DFT results

[r²SCAN+rVV10//rev-vdW-DF2] the reaction MoCl5* + Si* → MoCl4* + SiCl* on Si-terminated hexagonal MoSi2(10-11) (remark: the same calculation in rev-vdW-DF2 missed its lab check; the surface itself rearranges): activation energy relative to the separately adsorbed reactants = 1.41 eV
[scalar-relativistic Hartree-Fock] an isolated pair of neutral Si and Cr atoms, lowest electronic state found, relative to the separate atoms (remark: not checked against measurements): E_int at R = 1.6 Å = 6.236 eV, E_int at R = 1.8 Å = 2.755 eV, E_int at R = 2 Å = 0.968 eV
[B2GP-PLYP-D3(BJ)//ωB97X-D3(BJ)] dissociative attachment process e + TiOI2 → O + TiI2⁻ in the gas phase (remark: not checked against measurements; a ground state's spin is unsure): thermochemical threshold at 0 K = 5.29 eV
[r²SCAN+rVV10] OH-terminated a-MoO3 (4.1 OH/nm²) as a model for molybdenum native oxide, tetrakis(dimethylamido)hafnium adsorbed on a full inhibitor layer of (dimethylamino)trimethylsilane (bound by SiMe3(NMe2) + H* → SiC3H9* + C2H7N; 2.7 per nm²), 1.46 nm² cell (remark: not checked against measurements; one patch of a glass that a learned potential made): molecular ΔE_ads (negative for binding) = -0.81 eV